Calculated properties

PBEsol predicts that tetragonal Cd2HgTe3 (space group I-4m2) (remark: doubtful: the gap is so narrow that the bands may be crossed or inverted) has a calculated bandgap energy of 0.12 eV.